Ru2Co3Ni2 [Cm] was studied in r²SCAN (remark: doubtful; without LO-TO splitting), where its maximum zone-center phonon frequency (no LO-TO splitting) equals 256 cm⁻¹. A neutral B vacancy (V_B) (site 1 of 2) in NdAl3B4O12 [#155] (simulation box of 40 atoms) was studied in GGA-PBEsol (remark: doubtful), where its net spin magnetic moment per cell equals 8.209 μB and its highest spin magnetic moment among all atomic sites equals 2.742 μB. PdNi3 [#166] was studied in r²SCAN, where its cell volume per atom equals 12 Å³ per atom. Within HSE06+D3(BJ), HfZr3Ti2S4Se8 [#1] is found to have a calculated electronic band gap of 0.8 eV. A neutral Al vacancy (site 1 of 5) in InAl5Sb6 [P3m1] (48-atom cell, from the pure elements) was studied in GGA-PBEsol (remark: doubtful), where its defect formation energy equals 2.2 eV. A Ta-on-Nb substitution (Ta_Nb) (3-fold site) in Nb2CuCS2 [#156] (1 out of 8) was studied in r²SCAN, where its lattice parameter along the a axis equals 3.360 angstrom, its unit-cell edge length c equals 9.002 angstrom, its mean dopant–neighbour distance over the 3 closest atoms equals 2.203 angstrom and its atomic volume change ΔΩ/Ω0 equals -0.092 %. A neutral In interstitial in In6Ga2Se7S [P3m1] (48-atom cell, from the pure elements) was studied in MACE-MPA-0+D3(BJ) (machine-learned potential), where its defect formation energy equals 0.3 eV. Within r2SCAN+SOC, In substituting for Y in YSi2 [P6/mmm] (1 in 8) is found to have a substitution energy E_sub of 3.8 eV. FeSn [#65] was studied in HSE, where its net spin moment equals 1.3 Bohr magnetons per atom. A neutral Ir vacancy (V_Ir) (site 1 of 4) in ScHf2Ir9 [#123] (simulation box of 24 atoms) was studied in DFT-LDA, where its N(E) within ~0.4 eV of EF equals 0.863 states/eV per atom. The (001) surface of K2TeBr4I2 [C2/m] (6.4 Å film) was studied in HISS, where its ionization energy equals 6.7 eV. Rh6Al6Si2Ge [R-3] was studied in MS0, where its N(E) within ~0.4 eV of EF equals 0.390 states/eV per atom. Rb substituting for K (12-fold site) in Ruddlesden-Popper K3Zn2F7 (1 in 6) was studied in GGA-PBEsol, where its substitution energy E_sub equals 0.1 eV. A neutral Sr vacancy (V_Sr) in Sr2CuO2Cl2 [#139] (simulation box of 35 atoms) was studied in r²SCAN, where its N(E) within ~0.4 eV of EF equals 0.190 states/eV per atom. Within DFT-LDA, a (110)-cut slab of TiNb (ca. 14 Å thick, outermost niobium exchanged for tantalum) is found to have an electron work function of 4.3 eV. Sr3Sn2GeF18 [#155] was studied in GGA-PBEsol, where its effective mass of electrons equals 0.72 m_0.